CCSD(T)//ωB97X-D3(BJ) run on gas-phase dissociation CF3C≡CF → CF3CC + F, parent molecule: tetrafluoropropyne (remark: not checked against measurements) finished: 0 K bond dissociation energy = 5.59 eV
B2GP-PLYP-D3(BJ)//ωB97X-D3(BJ) run on gas-phase dissociation α-terpinene → C10H15 (SMILES C[C](C)C1=CC=C(C)CC1) + H, parent molecule: 1-isopropyl-4-methyl-1,3-cyclohexadiene (remark: not checked against measurements; spin-contaminated) finished: 0 K bond dissociation energy = 3.29 eV
r²SCAN-D4//ωB97X-D3(BJ) run on loss of CF3 from GeH2(CF3) to give GeH2 in the gas phase (remark: not checked against measurements) finished: 0 K bond dissociation energy = 2.13 eV
r²SCAN-D4//ωB97X-D3(BJ) run on gas-phase dissociation PH2(NEtMe) → PH(NEtMe) + H (remark: not checked against measurements) finished: 0 K bond dissociation energy = 2.97 eV
B2GP-PLYP-D3(BJ)//ωB97X-D3(BJ) run on gas-phase dissociation GeH3(OMe) → GeH3 + OCH3 (remark: not checked against measurements) finished: 0 K bond dissociation energy = 3.75 eV
r²SCAN-D4//ωB97X-D3(BJ) run on Si(NCO) + H channel of gas-phase SiH(NCO) dissociation (remark: not checked against measurements) finished: 0 K bond dissociation energy = 2.95 eV
r²SCAN-D4//ωB97X-D3(BJ) run on gas-phase dissociation c-Si6H12 → H11Si6 (SMILES [SiH]1[SiH2][SiH2][SiH2][SiH2][SiH2]1) + H, parent molecule: cyclohexasilane (remark: not checked against measurements) finished: 0 K bond dissociation energy = 3.42 eV
ωB97M-V//ωB97X-D3(BJ) run on loss of NH2 from SnCl3(NH2) to give SnCl3 in the gas phase (remark: not checked against measurements) finished: 0 K bond dissociation energy = 3.03 eV
ωB97M-V//ωB97X-D3(BJ) run on gas-phase dissociation LaMe → La + CH3 (remark: not checked against measurements; an atom's spin-orbit lowering may be too small) finished: 0 K bond dissociation energy = 2.67 eV
r²SCAN-D4//ωB97X-D3(BJ) run on gas-phase dissociation Mo(tBu)F5 → MoF5 + tBu (remark: not checked against measurements) finished: 0 K bond dissociation energy = 1.10 eV
B2GP-PLYP-D3(BJ)//ωB97X-D3(BJ) run on loss of SH from B(SH)2 to give B(SH) in the gas phase (remark: not checked against measurements) finished: 0 K bond dissociation energy = 3.51 eV
ωB97M-V//ωB97X-D3(BJ) run on SeO + O channel of gas-phase SeO2 dissociation (remark: not checked against measurements) finished: 0 K bond dissociation energy = 3.97 eV